Computed values

reaction 5/3 AlH3(N(CH3)3)(g) + MoCl5(g) → Mo(s) + 5/3 AlCl3(g) + 5/3 N(CH3)3(g) + 5/2 H2(g) by ωB97M(2) with measured sublimation enthalpies (remark: the same calculation in ωB97M-V missed its lab check) -> reaction enthalpy at 298 K -5.56 eV
the reaction Ir(acac)3(g) + 9/2 CH3CH(CH3)OH(g) → Ir(s) + 9/2 CH3C(CH3)O(g) + 6 CH3CHO(g) + 3/2 C2H4(g), acac: acetylacetonate by ωB97M-V with measured sublimation enthalpies (remark: this method missed its lab check) -> reaction enthalpy at 298 K 4.15 eV
reaction 1/3 Ru3(CO)12(g) + 4 N2O(g) → Ru(s) + 4 CO2(g) + 4 N2(g) by ωB97M-V with measured sublimation enthalpies (remark: this method missed its lab check) -> reaction enthalpy at 298 K -13.88 eV
the reaction Rh(EtCp)(cod)(g) + 81/2 O3(g) → Rh(s) + 15 CO2(g) + 81/2 O2(g) + 21/2 H2O(g), cod: 1,5-cyclooctadiene by ωB97M(2) with measured sublimation enthalpies (remark: the same calculation in ωB97M-V missed its lab check) -> reaction enthalpy at 298 K -162.15 eV